DFT results

| Formula | Space group | Case | Functional | Result |
|---|---|---|---|---|
| orthorhombic Ge2SeS | Pmc21 | 2D sheet, 1 monolayer | rev-vdW-DF2 | mean distance to the nearest neighbour 2.468 Å; height between the outermost atoms 2.505 Å; lattice constant a 3.832 Å; lattice constant b 4.281 Å |
| (100) monoclinic niobium diarsenide surface | C2/m | 8.1 Å thick | LDA | mean distance to the nearest neighbour 2.597 Å; distance between the film's outermost nuclei 6.323 Å; shortest distance between two atoms 2.550 Å |
| SrZn2As2 | P-3m1 | (11-20) surface, 8.5 Å film | PBE | mean distance to the nearest neighbour 2.625 Å; distance between the film's outermost nuclei 6.633 Å; shortest distance between two atoms 2.480 Å |
| NbW3Te3SSe4 | - | sheet | r²SCAN | mean distance to the nearest neighbour 2.542 Å; height between the outermost atoms 3.793 Å; lattice constant a 6.856 Å; lattice constant b 6.857 Å; mean distance from S to its 3 nearest neighbours 2.417 Å; mean distance from Te to its 3 nearest neighbours 2.747 Å |
| (100) tetragonal TiZrO4 surface | P-421m | 7.2 Å thick | PBE | mean distance to the nearest neighbour 1.925 Å; distance between the film's outermost nuclei 6.805 Å; shortest distance between two atoms 1.821 Å |
| HfSnSeS3 | - | 2D sheet | PBE | mean distance to the nearest neighbour 2.582 Å; height between the outermost atoms 3.277 Å; lattice constant a 7.385 Å; lattice constant b 13.04 Å; mean distance from S to its 3 nearest neighbours 2.590 Å; mean distance from Se to its 3 nearest neighbours 2.705 Å |
| (001) lacunar spinel Mo4GaS8 surface | F-43m | 9.7 Å thick | PBEsol | mean distance to the nearest neighbour 2.305 Å; distance between the film's outermost nuclei 7.498 Å; shortest distance between two atoms 2.265 Å |
| (11-20) 3R-calcium disilicide surface | R-3m | 7.6 Å thick | r²SCAN | mean distance to the nearest neighbour 2.540 Å; distance between the film's outermost nuclei 5.854 Å; shortest distance between two atoms 2.304 Å |
| monoclinic GeSSe | P2/m | 2D sheet, number of layers: 2 | PBE+D3(BJ) | mean distance to the nearest neighbour 2.472 Å; height between the outermost atoms 8.952 Å; mean spacing of the layers 5.871 Å |
| (001) face-centered cubic metallic silver surface | - | 6.1 Å thick | PBEsol | mean distance to the nearest neighbour 2.841 Å; distance between the film's outermost nuclei 3.986 Å; shortest distance between two atoms 2.841 Å |
| (110) orthorhombic TiGeSi surface | F222 | 6.4 Å thick | PBE | mean distance to the nearest neighbour 2.477 Å; distance between the film's outermost nuclei 6.017 Å; shortest distance between two atoms 2.427 Å |
| (001) monoclinic FeCo5 surface | P2/m | 12.0 Å thick | PBEsol | mean distance to the nearest neighbour 2.422 Å; distance between the film's outermost nuclei 10.01 Å; shortest distance between two atoms 2.404 Å |
| Sc2InGaO6 | P-3m1 | (10-10) surface, 8.7 Å film | PBEsol | mean distance to the nearest neighbour 2.027 Å; distance between the film's outermost nuclei 7.980 Å; shortest distance between two atoms 1.853 Å |
| (11-20) rhombohedral dichromium tritelluride surface | R-3 | 13.5 Å thick | PBEsol | mean distance to the nearest neighbour 2.643 Å; distance between the film's outermost nuclei 12.40 Å; shortest distance between two atoms 2.586 Å |
| WP2 | Cmc21 | (010) surface, 22.4 Å film | PBE | mean distance to the nearest neighbour 2.286 Å; distance between the film's outermost nuclei 21.44 Å; shortest distance between two atoms 2.158 Å |
| Mg3Br5Cl | - | 2D sheet | PBEsol | mean distance to the nearest neighbour 2.596 Å; height between the outermost atoms 3.033 Å; lattice constant a 6.545 Å; mean distance from Cl to its 3 nearest neighbours 2.518 Å; mean distance from Br to its 3 nearest neighbours 2.662 Å |
| (010) monoclinic Zn3S2Se surface | Cc | 5.7 Å thick | LDA | mean distance to the nearest neighbour 2.260 Å; distance between the film's outermost nuclei 4.255 Å; shortest distance between two atoms 2.220 Å |
| (11-20) trigonal Si2CGe surface | P3m1 | 5.1 Å thick | PBEsol | mean distance to the nearest neighbour 1.995 Å; distance between the film's outermost nuclei 4.600 Å; shortest distance between two atoms 1.798 Å |
| (010) monoclinic TiVCo2Si2 surface | P21/m | 3.6 Å thick | LDA | mean distance to the nearest neighbour 2.259 Å; distance between the film's outermost nuclei 2.027 Å; shortest distance between two atoms 2.186 Å |
| (11-20) trigonal Cd2HgSeTe2 surface | P3m1 | 9.0 Å thick | PBEsol | mean distance to the nearest neighbour 2.687 Å; distance between the film's outermost nuclei 7.497 Å; shortest distance between two atoms 2.585 Å |
| CaZnF4 | I41/a | (001) surface, 11.0 Å film | r²SCAN | mean distance to the nearest neighbour 1.982 Å; distance between the film's outermost nuclei 10.14 Å; shortest distance between two atoms 1.898 Å |
| (110) chalcopyrite copper thiogallate surface | - | 5.6 Å thick | r²SCAN | mean distance to the nearest neighbour 2.228 Å; distance between the film's outermost nuclei 4.319 Å; shortest distance between two atoms 2.178 Å |
| (11-20) hexagonal GaVC2 surface | P63mc | 8.2 Å thick | PBEsol | mean distance to the nearest neighbour 1.893 Å; distance between the film's outermost nuclei 6.839 Å; shortest distance between two atoms 1.805 Å |
| B20 CoGe | P213 | (001) surface, 9.3 Å film | PBE | mean distance to the nearest neighbour 2.364 Å; distance between the film's outermost nuclei 7.891 Å; shortest distance between two atoms 2.323 Å |